{"formula": "Fe2 O6 Pa1 Tl3", "sg": "P-3m1, trigonal", "xc": "r2SCAN+U shifted to the HSE06 gap", "refractive index at 589 nm (E ⊥ c)": 2.37, "real part of the refractive index for E ∥ c at 589 nm": 3.09}
{"formula": "Er1 Pm2 Rb3 S6", "sg": "C2/m, monoclinic", "xc": "r2SCAN+rVV10 shifted to the HSE06 gap", "refractive index at 589 nm normal to the ab plane": 2.18, "refractive index n along [010] at λ = 589 nm": 2.30, "refractive index at 589 nm for light polarized along a": 2.30}